Task: estimate the r2SCAN result for the Cu-Cl pair (Cu on Mo's site and Cl on Mo's site) in Mo (Im-3m) (108-site supercell, 2.98 Å apart, on lattice sites 2.73 Å apart, sharing no host neighbours).
Answer: d_min(Cl-Mo) 2.51 Å and off-center displacement of Cl 0.39 Å

Task: estimate the r2SCAN+rVV10 result for the etch step (*Ge)2GeBr2 + HF(g) → (*Ge)GeBr2F + *GeH (HF breaking the Ge-Ge back bond; once the site has reacted with 1 Br2) on Ge(111) terminated with one Br per outermost Ge atom (1.25 nm² cell) (remark: this method missed its lab check on barriers; a barrierless path may exist; a higher saddle may lie on the way; an adsorbed atom starts beneath the surface; includes the strain of a crowded layer; its electronic state is in doubt; other bonds change too; the path was followed in a higher electronic state; the saddle covers only a later part of the step; the saddle covers only part of the step).
Answer: reverse barrier 0.57 eV

Task: estimate the RPBE on r2SCAN geometries result for Bi incorporated on the C sublattice in C1 Ta2 (P-3m1) (rich limits set by the pure elements or spontaneous vacancies, ignoring other compounds) (remark: not checked against measurements).
Answer: heat of solution of bulk bismuth at the Ta-rich limit 8.93 eV and heat of solution of bulk bismuth at the C-rich limit 10.92 eV

Q: What does r2SCAN with semicore states give for an In atom (bonded to 5 O at 2.04 to 2.17 Å) in amorphous multicomponent oxide with In, Ga and Zn cations in a mole ratio of 5:1:6 (defect-free, quenched sample 6) (remark: such values missed their lab check, which had only other elements; a learned potential made the glass)?
A: The ¹¹⁵In nuclear quadrupole coupling constant (C_Q) is 44 MHz.

Q: What does r2SCAN give for an In atom (bonded to 6 O; 3.73 Å from the defect) at an O vacancy with one H 2.2 Å away (charge -1; as H on metal; the missing O was bonded to 2 In and 1 Zn; the metals nearest to the vacant site are In at 1.6 Å, In at 1.8 Å, Zn at 2.3 Å, In at 3.2 Å and In at 3.3 Å) in amorphous indium zinc oxide with an atomic In:Zn ratio of 1:1 (remark: not checked against measurements; a learned potential made the glass; the structure isn't a minimum in HSE06; it may ionize in a larger cell; metals trap two of the electrons, and in HSE06 such forms are almost never as stable as charge +1; without the cell's charged background, about 0.2 eV higher per unit of positive charge; with the core hole its sign may differ)?
A: The initial-state contribution to the In 1s binding energy shift from the average over In atoms in the defect-free film is -0.01 eV and the defect-induced initial-state shift in the In 1s binding energy of the same atom is 0.28 eV.

Task: estimate the RPBE//rev-vdW-DF2 result for NbBr5 adsorbed on Cl-precovered (7.8 nm⁻²) Si-terminated NbSi2(10-12) (1.53 nm² cell) (remark: the same calculation in rev-vdW-DF2 missed its lab check on clean surfaces; the surface itself rearranges; an adsorbed state may be short-lived; the layer has a lower arrangement that the search missed).
Answer: binding energy to the surface (negative if bound) 0.32 eV

Q: What does r2SCAN+rVV10//rev-vdW-DF2 give for η2-CuAl(001) (Al/Cu-terminated, axes b < c < a) with a NH adlayer (1.23 nm² cell) (remark: not checked against measurements; the surface itself rearranges; may be far too high, as forms that rebuild the surface were set aside)?
A: The average formation energy per adsorbate at a coverage of 10.6 nm⁻², relative to gas-phase NH3 and H2 is -0.60 eV.

Q: What does r2SCAN give for a Ga atom (bonded to 5 O; 3.82 Å from the defect) at an O vacancy holding one H (charge +1; as H on metal; the missing O was bonded to 3 Ga; nearest metals Ga at 1.7 Å, Ga at 2.1 Å, Ga at 2.2 Å, Ga at 3.4 Å and Ga at 3.6 Å) in amorphous In-Ga oxide (In:Ga = 1:5) (remark: such values missed their lab check; a learned potential made the glass; the structure isn't a minimum in HSE06)?
A: The ⁷¹Ga QCC (C_Q) is -20.0 MHz and the quadrupolar asymmetry parameter η_Q is 0.47.

Task: estimate the HSE06 on r2SCAN geometries result for a Ga atom (bonded to 4 O; 3.90 Å from the defect) at an O vacancy holding one H (charge -1; as H on metal; the missing O was bonded to 3 Ga; nearest metals Ga at 1.5 Å, Ga at 1.7 Å, Ga at 2.1 Å, Zn at 3.6 Å and Ga at 3.6 Å) in amorphous Ga-Zn oxide (Ga:Zn = 2:1) (remark: such values missed their lab check; a learned potential made the glass; metals trap two of the electrons).
Answer: ⁷¹Ga QCC (C_Q) -18.9 MHz

Task: estimate the HSE06 result for La incorporated on the In sublattice in Al3 In1 P4 (P-43m) (an ordered alloy) (remark: a charge may not be stable).
Answer: maximum stable charge state 1 e and lowest stable defect charge state 0.00 e

Q: What does DD-r2SCAN give for Pd on Zn's site in wurtzite ZnO (P63mc) (in its lowest form at each charge) (remark: not checked against measurements)?
A: The donor level (+/0) above E_v is 1.49 eV, the dε(+1/0)/dP, referenced to the VBM is -10 meV/GPa and the pressure derivative of the (+1/0) level depth below the conduction-band minimum is 25 meV/GPa.

Q: What does HSE06 on r2SCAN geometries give for heavily S-doped GaAlAs2 (P-4m2) with 3.12% substitution on the As sublattice (6.8×10²⁰ cm⁻³) (ordered alloy, periodic array of neutral dopants, at the undoped r2SCAN lattice, no spin-orbit coupling) (remark: this method missed its lab check)?
A: The calculated change in the gap between the host-like VBM and CBM on doping is -0.024 eV.

Task: estimate the HSE06-D3//r2SCAN+rVV10 result for Co(CO)3(NO) adsorbed on bare monoclinic HfO2(-111) (coverage 0.76 per nm², intact) (remark: not checked against measurements).
Answer: ΔE_ads (negative means binding) -1.58 eV

Task: estimate the PBEsol ΔSCF on r2SCAN+rVV10 geometries result for an O atom (in C12H28HfO4; bonded to C and Hf; O-C 1.41 Å, O-Hf 1.94 Å) of reacted Hf(OiPr)4 (split into C9H21HfO3 (on O) and C3H7O (on Si)) on non-crystalline SiO2 carrying 4.1 OH per nm² of surface (coverage 0.34 per nm²) (remark: not checked against measurements; one small patch, and a learned potential made the glass; the surface is metastable, as it has a lower form; other products may be lower).
Answer: core-level O 1s binding-energy shift (relative to O bonded to C and Hf in gaseous Hf(OiPr)4) -0.70 eV

Task: estimate the rev-vdW-DF2//r2SCAN+rVV10 result for the etch step F2(g) → 2 F (together on the site's own Sn), with the surface's Si-Sn parted, and Si-F formed, and Sn-F parted (the first reaction of F2 near the Sn-Si dimer bond of (*Si)2(*SiF)SnF; Sn in place of the reacting Si atom) on Si(100)-2×1 with the dangling bond of every dimer atom saturated by one F (1.18 nm² cell) (remark: not checked against measurements).
Answer: reactant adsorption energy (negative if bound) -0.14 eV and reaction energy ΔE_r (product relative to isolated reactants) -6.13 eV

Task: estimate the PBEsol result for intergranular silicon diffusion along the Σ3(112)[1-10] symmetrical tilt boundary in fcc iridium (remark: the same calculation in r2SCAN missed its lab check; may depend on the cell's width).
Answer: activation energy in the easiest direction minus the bulk value -1.11 eV and effective boundary activation energy with segregation, Q_gb + E_seg, minus the bulk activation energy (lowest-Q direction) -1.61 eV